Simulation summary

tetragonal Sr19O18(O2) (P4/n); r2SCAN; density 4.80 g/cm³; energy above competing phases 90 meV/atom; cohesive energy 5.15 eV/atom
trigonal Mg3ZrSn4I18 (P3), In replacing Sn (In_Sn); the study of a defect (r²SCAN+rVV10, against HSE06's band edges, with one trapped carrier's self-interaction removed); dopant's formation energy in mid-gap 0.35 eV
rhombohedral CrTiN2 (R-3m); r2SCAN; calculated band gap 0.00 eV
(0001)-oriented rhombohedral Ti2TaSn2C2 surface (R-3m); r2SCAN; work function 5.08 eV
hexagonal B4AsP3 (P63mc); r²SCAN+rVV10; density 3.62 g/cm³; energy above competing phases 22 meV/atom; cohesive energy 5.24 eV/atom
Pd12GaTe20Cl3 (P-3m1); r²SCAN+rVV10; volume 26.3 Å³ per atom
monoclinic Sr3Ir2O7 (C2/c); r2SCAN; density 7.94 g/cm³; energy above competing phases 31 meV/atom; cohesive energy 5.32 eV/atom
(010)-oriented monoclinic PbZr2O6 surface (Pc); r2SCAN; adsorption energy of H on an anion -1.74 eV